compound & symmetry & theory & result \\
\hline
CuLaOTe & P4/nmm & the study of doping limits (r2SCAN, against HSE06's band edges) & n-type pinning energy below the CBM 1.80 eV; E$_{pin}$(p-type) − E$_{VBM}$ -0.80 eV \\
SrGe7P10 & P1 & the study of doping limits (r2SCAN, against HSE06's band edges) & n-type pinning energy below the CBM 0.02 eV \\
Ca2GaGeN & P21/m & the study of doping limits (r2SCAN, against HSE06's band edges) & n-type pinning energy below the CBM -0.66 eV; E$_{pin}$(p-type) − E$_{VBM}$ -0.75 eV \\
γ-CuI & - & the study of doping limits (r2SCAN, against HSE06's band edges) & n-type pinning energy below the CBM 2.17 eV; E$_{pin}$(p-type) − E$_{VBM}$ -0.53 eV \\
orthorhombic GaPrO$_3$ & - & the study of doping limits (r2SCAN, against HSE06's band edges) & n-type pinning energy below the CBM 1.04 eV; E$_{pin}$(p-type) − E$_{VBM}$ 1.14 eV \\
chalcopyrite AgGaSe2 & I-42d & the study of doping limits (r2SCAN+rVV10, against HSE06's band edges) & n-type pinning energy below the CBM 0.42 eV; E$_{pin}$(p-type) − E$_{VBM}$ -0.23 eV \\
Cd2Sn2As3P & C2 & the study of doping limits (r2SCAN+rVV10, against HSE06's band edges) & n-type pinning energy below the CBM -0.65 eV; E$_{pin}$(p-type) − E$_{VBM}$ -0.03 eV \\
ZnHgSi$_2$As$_4$ & I$\bar{4}$ & the study of doping limits (r2SCAN, against HSE06's band edges) & n-type pinning energy below the CBM 0.30 eV; E$_{pin}$(p-type) − E$_{VBM}$ 0.07 eV; doping limit (lesser of n-type and p-type) 0.07 eV \\